* bare Cu(111) versus β-Si3N4(0001) with 6.0 Cl and 6.0 NH per nm², initial uptake of HfCl4 with no inhibitor, precursor pressure at the surface 10 Pa: transition-state theory on r2SCAN+rVV10 (no better than guessing on published processes) (remark: this method missed its lab check on sticking probabilities; first steps on ideal surfaces, not a film's selectivity; the limits are for a further step that takes 1 s or no time; this approach missed its lab check on selectivity; uptake on chlorinated Si3N4 may be too low) lower limit of log10 of the uptake rate on Cu(111) over that on chlorinated Si3N4 (150 °C) 41.4, lower limit of log10 of the uptake rate on Cu(111) over that on chlorinated Si3N4 (250 °C) 31.2, lower limit of log10 of the uptake rate on Cu(111) over that on chlorinated Si3N4 (350 °C) 24.3, upper limit of log10 of the uptake rate on Cu(111) over that on chlorinated Si3N4 (150 °C) 44.4, upper limit of log10 of the uptake rate on Cu(111) over that on chlorinated Si3N4 (250 °C) 36.7, upper limit of log10 of the uptake rate on Cu(111) over that on chlorinated Si3N4 (350 °C) 31.5